First-principles data

Formula	Symmetry	Case	Method	Remark	Result
initially clean Si(100)-p(2×2) with buckled dimers after adsorption of 3.4 F atoms per nm²	-	reaction 1/2 F2(g) → F(surface), surface area of 1.18 nm² per cell	rev-vdW-DF2//r2SCAN+rVV10	r2SCAN+rVV10 missed its lab check on metals	ΔE_r averaged over coverage from 0 to this value -4.59 eV; mean ΔE_rxn from 1.7 nm⁻² up to this coverage -4.60 eV
the reaction C2* → 2 C* on N/Ti-terminated TiN(100)	-	-	RPBE//rev-vdW-DF2	not checked against measurements	surface reaction energy ΔE, each adsorbate in its own cell 1.40 eV
melt-quenched amorphous InGaZnO4 (quench rate 270 K/ps)	-	O atom (bonded to 1 In, 1 Ga and 2 Zn; 2.87 Å from the defect) at an O vacancy holding one H (charge -1; as H on metal; the missing O was bonded to 1 In, 1 Ga and 2 Zn; nearest metals Ga at 1.9 Å, Zn at 2.1 Å, In at 2.3 Å, Ga at 2.4 Å and Zn at 2.5 Å)	LAK on r2SCAN geometries	such values missed their lab check; a learned potential made the glass; metals trap two of the electrons, and in HSE06 such forms are almost never as stable as charge +1	¹⁷O quadrupole coupling C_Q (eQV_zz/h) -3.15 MHz
gallium nitride (GaN)	-	O-for-N substitution (O_{N}), atoms exchanged with reservoirs of the pure elements	rev-vdW-DF2 with HSE06 band edges	not checked against measurements	defect formation energy at mid-gap -2.45 eV; most stable charge state with the Fermi level at midgap 1 e
antiparallel bilayer of WS2 on MoS2 sliding from AbA BaB to AbA CbC stacking	-	registry given bottom first, anions in caps, strained to a shared lattice constant a	rev-vdW-DF2	not checked against measurements; sensitive to the choice of valence shells	interlayer binding energy (BE) for the stacking sequence AbA BaB 22.59 meV/Å²; activation energy for sliding away from AbA BaB stacking 23.25 meV per unit cell; areal energy barrier for lateral sliding out of the AbA BaB stacking order 2.677 meV/Å²; energy barrier E_b for sliding away from the AbA CbC registry 5.40 meV per unit cell; max. interlayer shear stress (initial stacking AbA BaB) 599 MPa
oxygen vacancy in amorphous mixed In–Ga oxide, metal ratio In:Ga = 3:1	-	mean over samples, E_F = E_c, versus ½O2	DFT (r2SCAN)	a learned potential made the glass; not checked against measurements	formation energy of the most stable site plus percolation barrier for migration, charge +2 2.61 eV
H2S on clean Re(0001)	-	molecularly adsorbed at 0.95 per nm²	r2SCAN+rVV10	this method missed its lab check; at best metastable, as a reacted form is lower in r2SCAN+rVV10	E_ads (negative for stable adsorption) -1.27 eV
K2Ni12As7	P-6	r2SCAN structure	DFT-PBEsol	-	ballistic-limit conductance per cross-sectional area, current crossing the (0001) plane 0.560 ×10¹⁵ S/m²; ballistic-limit conductance per cross-sectional area, current crossing the (10-10) plane 0.240 ×10¹⁵ S/m²; ballistic-limit conductance per cross-sectional area, current crossing the (11-20) plane 0.238 ×10¹⁵ S/m²; ballistic-limit conductance per cross-sectional area, current crossing the (10-11) plane 0.516 ×10¹⁵ S/m²
the gas-phase dissociation RuCpMe(CO)2 → RuCpMe(CO) + CO	-	-	PBE0-D3(BJ)//ωB97X-D3(BJ)	not checked against measurements	bond dissociation energy at 0 K 2.27 eV
SiC	P63mc	As on Si's site at the single Shockley stacking fault (3,1) on (0001), 4H polytype, Zhdanov numbers counted towards the Si face, charge +1, relative to its hexagonal site in the bulk on the polar fault's lower-energy side	PBEsol on rescaled r2SCAN geometries (VASP)	not checked against measurements; uncertain by about 0.005 eV from the potential step across the fault	relative defect energy ΔE at a cubic (k) site 0.9 Å from the fault mid-plane towards the anion-polar face 0.024 eV; site energy ΔE in a hexagonal (h) stacking environment, 1.6 Å from the centre of the planar defect towards the cation-terminated face 0.070 eV; relative defect energy ΔE at a cubic (k) site 3.5 Å from the fault mid-plane towards the anion-polar face -0.003 eV
the gas-phase dissociation NSi2H6 → SiH3NSiH2 + H	-	parent molecule: disilylaminyl radical	B2GP-PLYP-D3(BJ)//ωB97X-D3(BJ)	not checked against measurements	bond dissociation energy at 0 K 1.60 eV
a-InGaO (In:Ga = 1:1)	-	In atom (bonded to 5 O; 2.94 Å from the defect) at interstitial H (charge -1; as a hydroxyl; nearest metals Ga at 2.4 Å, Ga at 2.4 Å, Ga at 2.6 Å, In at 2.9 Å and In at 3.1 Å)	LAK on r2SCAN geometries	such values missed their lab check, which had only other elements; a learned potential made the glass; it may ionize in a larger cell; metals trap two of the electrons, and in HSE06 such forms are almost never as stable as charge +1; includes a lasting rearrangement of the glass	¹¹⁵In quadrupole coupling C_Q (eQV_zz/h) -344 MHz
a-GaZnO (Ga:Zn = 1:5)	-	Zn atom (bonded to 4 O; 2.89 Å from the defect) at an O vacancy (charge +2; the missing O was bonded to 4 Zn; nearest metals Zn at 2.1 Å, Zn at 2.3 Å, Zn at 2.3 Å, Zn at 2.4 Å and Zn at 2.9 Å)	LAK on r2SCAN geometries	such values missed their lab check; a learned potential made the glass	⁶⁷Zn quadrupolar coupling constant C_Q -20.6 MHz
gas-phase ion-pair formation e⁻ + SiH2(nBu) → SiH2⁻ + nBu⁺ (rearranged) + e⁻	-	-	B2GP-PLYP-D3(BJ)//ωB97X-D3(BJ)	not checked against measurements	thermodynamic threshold (T = 0 K) 8.66 eV
interstitial O in a non-crystalline In-Ga-Zn mixed oxide (In:Ga:Zn = 1:4:1 by moles of metal)	-	at a site where it rests at charge 0 as a peroxide ion, with O bonded to Ga at 2.03 Å, Ga at 2.10 Å, and O bonded to Zn at 2.03 Å, In at 2.17 Å, In at 2.25 Å, Fermi level at the conduction band minimum, against ½O2	DFT (r2SCAN)	a learned potential made the glass; not checked against measurements, and a related check on crystals missed; a single hole may be bound too weakly; one site in one model	ΔE_f (charge -1) -0.38 eV
reaction Mo(PhEt)2* → Mo(cyclo[C(CHCH3)CHCHCHCHCH])(PhEt)* + H* on Mo(110) precovered with 1.1 PhEt per nm²	-	1.75 nm² cell, PhEt: ethylbenzene	harmonic transition-state theory on RPBE//rev-vdW-DF2	any barrier to entering the layer is left out; may be too fast, as any rise to the separated fragments isn't counted	log10 of the reactive sticking probability at 300 °C, assuming no blocking by the layer -15.9
Ti	P63/mmc	Hf solute atom at an Ti lattice site near the I2 SF on (0001)	DFT (r2SCAN)	not checked against measurements	segregation energy at the site closest to the fault plane (negative = bound) -0.042 eV
Ru(dmbd)(CO)3 adsorbed on Ru(0001) precovered with 5.0 O per nm²	-	1.59 nm² cell, dmbd: 2,3-dimethylbutadiene	RPBE//rev-vdW-DF2	the same calculation in rev-vdW-DF2 missed its lab check on clean surfaces; a ligand is bound by another atom than usual; an adsorbed state may be short-lived	adsorption energy relative to that on the clean surface (positive = destabilized) 0.69 eV
amorphous TiO2 surface with an OH density of 4.1 nm⁻²	-	reaction O-H* + HfCl4 → O-HfCl3* + HCl at a full inhibitor layer of bis(dimethylamino)dimethylsilane (bound by SiMe2(NMe2)2 + H* → SiC4H12N* + C2H7N; 2.0 per nm²), A = 1.46 nm² per cell	rev-vdW-DF2//r2SCAN+rVV10	not checked against measurements; one patch of a glass that a learned potential made; the separated products may be too high	reaction energy between isolated reactants and isolated products -0.05 eV
RhCl3 on Si-terminated RhSi(011) in the MnP structure, indexed with b < a < c	-	-	RPBE//rev-vdW-DF2	the same calculation in rev-vdW-DF2 missed its lab check; some starts fell apart, so it may be short-lived	adsorption energy (negative values indicate binding) -3.38 eV; reaction energy of formation from solid rhodium, gaseous HCl and gaseous H2 -1.16 eV
OH-terminated amorphous HfO2 (6.7 OH nm⁻²)	-	Si atom (in Cl3Si; bonded to 3 Cl, and to O of the surface) of reacted SiCl4 (split into Cl3Si (on O) and Cl (on Hf)), θ = 0.84 nm⁻²	PBEsol ΔSCF on r2SCAN+rVV10 geometries	not checked against measurements; one small patch, and a learned potential made the glass; other products may be lower	Si 2p3/2 CLS relative to Si coordinated to 4 Cl in an isolated SiCl4 molecule -2.22 eV
an extra Si atom in amorphous TaN	-	relaxed from the largest voids, mean over sites	DFT (r2SCAN)	this method missed its lab check; a learned potential made the glass; the glass settled further at some sites; a lower path may be missing; single hops understate the barrier to diffusion	lowest single-hop migration barrier 1.66 eV; solution energy at the saddle point of the lowest-barrier hop, relative to bulk Si 2.32 eV
TiCpCl adsorbed on Si-terminated C54-TiSi2(111)	-	-	RPBE//rev-vdW-DF2	the same calculation in rev-vdW-DF2 missed its lab check	formation energy referenced to solid Ti and gas-phase CH4, HCl and H2 4.01 eV
gaseous WCl5(AsH3)	-	name: (arsine)pentachlorotungsten	ωB97X-D3(BJ)	-	maximum Hirshfeld net spin (α − β) at any one chlorine centre 0.09; Hirshfeld spin population on the arsine ligand 0.01